Computed values

optB86b-vdW gives SrPbWO6 in P312 a calculated smallest direct gap of 1.503 eV.